DFT results

## tetragonal ThSiSe (I4/mmm, tetragonal)
GGA-PBEsol results
density of states within about 0.2 eV of the Fermi level: 0.168 states/eV per atom

## face-centered cubic gold, -0.75% [111] uniaxial strain
WC results
density of states within about 0.2 eV of the Fermi level: 0.278 states/eV per atom
mean Fermi velocity: 13.76 10⁵ m/s
Drude plasma energy (mean over directions): 9.028 eV
Drude plasma energy (in the basal plane): 9.033 eV
Drude plasma energy (along c): 9.020 eV
resistivity times mean free path, ρλ (mean over directions): 8.424 10⁻¹⁶ Ω m²
observed: unstrained Au (Fm-3m): plasma energy = 9.06 eV (Drude fit to measured dielectric function), plasma energy = 9.03 eV, plasma energy = 8.7 eV

## HfZr3Ni2 (P4mm)
r²SCAN results
density of states within about 0.2 eV of the Fermi level: 0.822 states/eV per atom

## rhombohedral Ca2Cu3Si (R-3m, rhombohedral)
r²SCAN results
density of states within about 0.2 eV of the Fermi level: 0.426 states/eV per atom
Drude plasma energy (mean over directions): 4.953 eV
Drude plasma energy (in the basal plane): 4.379 eV
Drude plasma energy (along c): 5.936 eV
resistivity times mean free path, ρλ (mean over directions): 13.58 10⁻¹⁶ Ω m²
resistivity times mean free path, ρλ (in the basal plane): 16.61 10⁻¹⁶ Ω m²